Computed values

Compound	Case	Functional	Remark	Harmonic vibrational frequency [1/cm]
(2×1)-reconstructed Si(100) surface with each dimer atom capped by a single H	gain peak (mostly the O-C stretch of CH3 bonded to O) in the infrared difference spectrum (after less before, reacting groups only, field normal to the surface, 20 cm-1 line width) of the step Si-H* + Si(nPr)(OMe)3 → Si-Si(nPr)(OMe)2* + MeOH, supercell cross-section 1.2 nm²	r2SCAN+rVV10	the product may have lower forms	1077